Calculated properties

Within DFT-r2SCAN, the neutral point defect v_N (next to 3 Sc and 3 Y) in AlScYN3 (space group P3m1) (24-atom host supercell, chemical potentials taken from the elemental phases) (remark: doubtful: it includes the strain energy of another functional's geometry) is found to have an E_form of 4.6 eV.
LaSi2NbO8 (100) (space group I-4m2) (10.3-Å-thick slab) was studied in optB88-vdW (remark: doubtful: it includes the strain energy of another functional's geometry), where its specific surface energy equals 0.7 J m⁻².
V2Ta3C5 (001) (space group Immm) (7.7-Å-thick slab) was studied in PET-MAD-S 1.6 (machine-learned potential), where its specific surface energy equals 3.7 J m⁻².
Si3Ge (space group Imm2) was studied in HSE06@PBE, where its calculated minimum direct band gap equals 0.985 eV.
Within r2SCAN+D3(BJ), Hf2TiS6 (space group C2/m) is found to have a mean interlayer spacing ⟨d⟩ of 5.803 Å.
Within rev-vdW-DF2, ordered Sn0.5Ge0.5Se0.5Te0.5 (space group Pmc21) is found to have a cell length a of 4.138 Å, a b-axis lattice constant of 4.735 Å, a c of 11.42 Å, a crystallographic density Dx of 5.908 g/cm³, a mean NN distance of 2.730 Å and a mean interlayer spacing ⟨d⟩ of 5.708 Å.
TaVC2 (11-20) (space group R-3m) (6.2-Å-thick slab) was studied in DFT-PBE, where its mean NN distance equals 2.039 Å, its height difference between the highest and lowest nuclei in the film equals 4.639 Å and its shortest nearest-neighbor distance equals 1.952 Å.
KCsSe (110) (space group F-43m) (5.7-Å-thick slab) was studied in revTPSS, where its ionization potential (IP) equals 3.1 eV.
AlSc2 (11-20) (space group P63/mmc) (9.8-Å-thick slab) was studied in DFT (LDA), where its E_vac − EF equals 3.9 eV.
The (110) surface of beta-HgS (space group F-43m) (12.5 Å film) was studied in HSE03, where its E_vac − E_CBM equals 4.9 eV.
In experiments on HfSi2 (Cmcm), the work function is 4.51 eV (298 K). Within DFT-r2SCAN, C49 hafnium disilicide (001) (space group Cmcm) (5.5-Å-thick slab) is found to have an E_vac − EF of 4.4 eV.
Within DFT-PBE, CdI2-type iridium ditelluride (10-10) (13.6-Å-thick slab) is found to have a near-Fermi-level density of states (DOS, window half-width ≈ 0.2 eV) of 0.606 states/eV per atom.